First-principles data

Task: estimate the HSE06 result for Zr3PbSrO8 (space group Cm).
Answer: D_calc 5.699 g/cm^3, ⟨dNN⟩ 2.127 Å, a-axis lattice constant 12.07 Å, lattice parameter b 6.515 Å, c-axis length 5.514 Å and β angle of the conventional unit cell 110.6 °

Task: estimate the PBEsol result for Br substituting for F (site 3 of 6) in a sheet of Nb2AgF12 (1 in 24).
Answer: substitution energy E_sub 1.26 eV

Q: What does PBEsol give for NbCs2Br2I4 (space group C2/m)?
A: The heat of formation is -1.26 eV per atom.

Q: What does PBEsol give for a (110) film of TiRu (about 9 Å thick, with Ta for the outermost Ti)?
A: The DOS near EF (about ±0.2 eV) is 0.575 states/eV per atom.